r2SCAN-D4/SMD//B3LYP-D4 run on the aqueous reaction H3PO4 + Y(OH)2(OHf(OH)3)(H2O) → P(O)(OH)2(OHf(OH)3) + Y(OH)3(H2O), undissociated molecules at 1 mol/L in pure water, no explicit solvent (remark: checked against only a few measurements) finished: Gibbs energy of reaction at 25 °C = -9.3 kJ/mol
r2SCAN-D4/SMD//B3LYP-D4 run on aqueous reaction with reactants HF and Se(GeH3)(GeH2OH) and products SeH(GeH3) and GeH2F(OH), non-ionized species at 1 mol·L⁻¹ in pure water, solvent not modeled explicitly (remark: checked against only a few measurements; the continuum hydrates HF too weakly) finished: Gibbs energy of reaction at 25 °C = -14.9 kJ/mol
r2SCAN-D4/SMD//B3LYP-D4 run on aqueous reaction with reactants SiF3(CH2NH2) and H2O and products CH3(NH2) and SiF3(OH), non-ionized species at 1 mol·L⁻¹ in pure water, solvent not modeled explicitly (remark: checked against only a few measurements) finished: Gibbs energy of reaction at 25 °C = -109.8 kJ/mol
LC-ωPBE-D3(BJ)/SMD//B3LYP-D4 run on the aqueous reaction H2O + SiH3(OH) → SiH2(OH)2 + H2, undissociated molecules at 1 mol/L in pure water, no explicit solvent (remark: checked against only a few measurements) finished: Gibbs energy of reaction at 25 °C = -79.7 kJ/mol
PBE0-D3(BJ)/SMD//B3LYP-D4 run on aqueous conversion of CH3C(O)OOH + Si(OH)3(Ge(GeH3)3) into CH3COOH + Si(OH)3(OGe(GeH3)3), non-ionized species at 1 mol·L⁻¹ in pure water, solvent not modeled explicitly (remark: checked against only a few measurements) finished: Gibbs energy of reaction at 25 °C = -431.0 kJ/mol
ωB97M-V/SMD//B3LYP-D4 run on aqueous reaction with reactants CH3C(O)OOH and SiH2(CH3)2 and products CH3COOH and SiH(OH)(CH3)2, non-ionized species at 1 mol·L⁻¹ in pure water, solvent not modeled explicitly (remark: checked against only a few measurements) finished: Gibbs energy of reaction at 25 °C = -434.2 kJ/mol, electronic energy of reaction = -441.7 kJ/mol
r2SCAN-D4/SMD//B3LYP-D4 run on aqueous reaction H2O + C6H16OSi4 (SMILES O[Si]12C[SiH]3C[SiH](C[SiH](C3)C1)C2) → C6H18O2Si4 (SMILES C[SiH]1C[SiH]2C[SiH](C1)C[Si](O)(O)C2), non-ionized species at 1 mol·L⁻¹ in pure water, solvent not modeled explicitly (remark: checked against only a few measurements) finished: Gibbs energy of reaction at 25 °C = -65.4 kJ/mol
LC-ωPBE-D3(BJ)/SMD//B3LYP-D4 run on aqueous reaction with reactants Si(CH3)2(OSiH3)(CH2CH3) and HF and products SiF(CH3)2(CH2CH3) and SiH3(OH), non-ionized species at 1 mol·L⁻¹ in pure water, solvent not modeled explicitly (remark: checked against only a few measurements; the continuum hydrates HF too weakly) finished: Gibbs energy of reaction at 25 °C = -31.9 kJ/mol
LC-ωPBE-D3(BJ)/SMD//B3LYP-D4 run on the aqueous reaction H2O + Zr(OH)3(OSiF3) → SiF3(OH) + Zr(OH)4, undissociated molecules at 1 mol/L in pure water, no explicit solvent (remark: checked against only a few measurements) finished: Gibbs energy of reaction at 25 °C = 28.2 kJ/mol
ωB97M-V/SMD//B3LYP-D4 run on the aqueous reaction CH3C(O)OOH + GeF2(OH)(GeH3) → CH3COOH + GeF2(OH)(OGeH3), undissociated molecules at 1 mol/L in pure water, no explicit solvent (remark: checked against only a few measurements) finished: Gibbs energy of reaction at 25 °C = -342.1 kJ/mol, electronic energy of reaction = -351.3 kJ/mol
LC-ωPBE-D3(BJ)/SMD//B3LYP-D4 run on aqueous reaction with reactants HBr and AlCl2(AsH2)(H2O) and products AsH3 and AlBrCl2(H2O), non-ionized species at 1 mol·L⁻¹ in pure water, solvent not modeled explicitly (remark: checked against only a few measurements) finished: Gibbs energy of reaction at 25 °C = -102.4 kJ/mol
ωB97M-V/SMD//B3LYP-D4 run on aqueous reaction with reactants H2O2 and Si(OH)3(OSiH3) and products H2O and Si(OH)2(OOH)(OSiH3), non-ionized species at 1 mol·L⁻¹ in pure water, solvent not modeled explicitly (remark: checked against only a few measurements) finished: Gibbs energy of reaction at 25 °C = 24.7 kJ/mol, electronic energy of reaction = 11.8 kJ/mol
ωB97M-V/C-PCM//B3LYP-D4 run on reaction of Ta(O)(OH)2(NHTa(O)(OH)2) with H3PO4 in water to give Ta(O)(OH)2(OP(O)(OH)2) and Ta(O)(OH)2(NH2), non-ionized species at 1 mol·L⁻¹ in pure water, solvent not modeled explicitly (remark: checked against only a few measurements) finished: Gibbs energy of reaction at 25 °C = -46.8 kJ/mol
ωB97M-V/C-PCM//B3LYP-D4 run on aqueous reaction with reactants NH2OH and Ge(OH)3(GeH3) and products Ge(OH)3(ONH2) and GeH4, non-ionized species at 1 mol·L⁻¹ in pure water, solvent not modeled explicitly (remark: checked against only a few measurements) finished: Gibbs energy of reaction at 25 °C = -4.6 kJ/mol
ωB97M-V/C-PCM//B3LYP-D4 run on the aqueous reaction HF + Si(OH)3(Si(GeH3)(SiH3)2) → SiF(OH)3 + SiH(GeH3)(SiH3)2, undissociated molecules at 1 mol/L in pure water, no explicit solvent (remark: checked against only a few measurements) finished: Gibbs energy of reaction at 25 °C = -151.3 kJ/mol
ωB97M-V/SMD//B3LYP-D4 run on the aqueous reaction H3PO4 + Ge(OH)2(OGeH3)2 → P(O)(OH)2(OGe(OH)2(OGeH3)) + GeH3(OH), undissociated molecules at 1 mol/L in pure water, no explicit solvent (remark: checked against only a few measurements) finished: Gibbs energy of reaction at 25 °C = -0.1 kJ/mol, electronic energy of reaction = -5.1 kJ/mol
ωB97M-V/SMD//B3LYP-D4 run on the aqueous reaction H2O2 + SiF2(OH)(GeH3) → H2O + SiF2(OH)(OGeH3), undissociated molecules at 1 mol/L in pure water, no explicit solvent (remark: checked against only a few measurements) finished: Gibbs energy of reaction at 25 °C = -471.5 kJ/mol, electronic energy of reaction = -486.0 kJ/mol
r2SCAN-D4/SMD//B3LYP-D4 run on aqueous reaction HF + H7FO12Si8 (SMILES F[Si]12O[SiH]3O[SiH]4O[SiH]5O[SiH](O3)O[SiH](O[SiH](O5)O[SiH](O4)O1)O2) → H8F2O12Si8 (SMILES O[SiH]1O[SiH]2O[SiH]3O[SiH](O1)O[SiH]1O[SiH](O3)O[SiH](O2)O[Si](F)(F)O1), non-ionized species at 1 mol·L⁻¹ in pure water, solvent not modeled explicitly (remark: checked against only a few measurements; the continuum hydrates HF too weakly) finished: Gibbs energy of reaction at 25 °C = -5.8 kJ/mol
LC-ωPBE-D3(BJ)/SMD//B3LYP-D4 run on aqueous reaction with reactants H3PO4 and Si(OH)3(OGeF3) and products P(O)(OH)2(OGeF3) and Si(OH)4, non-ionized species at 1 mol·L⁻¹ in pure water, solvent not modeled explicitly (remark: checked against only a few measurements) finished: Gibbs energy of reaction at 25 °C = 17.0 kJ/mol
DLPNO-CCSD(T)/CBS//B3LYP-D4 plus ωB97M-V/SMD solvation run on aqueous reaction with reactants H2O2 and GeH(GeH3)(SiH3)2 and products H2O and Ge(OH)(GeH3)(SiH3)2, non-ionized species at 1 mol·L⁻¹ in pure water, solvent not modeled explicitly (remark: checked against only a few measurements) finished: Gibbs energy of reaction at 25 °C = -352.8 kJ/mol
r2SCAN-D4/SMD//B3LYP-D4 run on conversion of H2O2 + Hf(OH)3(OHfF2(OH)) to HfF2(OH)(OOH) + Hf(OH)4 in water, non-ionized species at 1 mol·L⁻¹ in pure water, solvent not modeled explicitly (remark: checked against only a few measurements) finished: Gibbs energy of reaction at 25 °C = 4.5 kJ/mol
DLPNO-CCSD(T)/CBS//B3LYP-D4 plus ωB97M-V/SMD solvation run on the aqueous reaction SiF3(AsH2) + H2O → SiF3(OH) + AsH3, undissociated molecules at 1 mol/L in pure water, no explicit solvent (remark: checked against only a few measurements) finished: Gibbs energy of reaction at 25 °C = -82.5 kJ/mol
PBE0-D3(BJ)/SMD//B3LYP-D4 run on aqueous reaction with reactants SiF2(OH)(CH3) and NH2OH and products CH4 and SiF2(OH)(ONH2), non-ionized species at 1 mol·L⁻¹ in pure water, solvent not modeled explicitly (remark: checked against only a few measurements) finished: Gibbs energy of reaction at 25 °C = -62.2 kJ/mol
DLPNO-CCSD(T)/CBS//B3LYP-D4 plus ωB97M-V/SMD solvation run on conversion of H2O2 + Ti(NH2)3(NHTi(NH2)3) to Ti(NH2)4 + Ti(NH2)3(OOH) in water, non-ionized species at 1 mol·L⁻¹ in pure water, solvent not modeled explicitly (remark: checked against only a few measurements) finished: Gibbs energy of reaction at 25 °C = -11.8 kJ/mol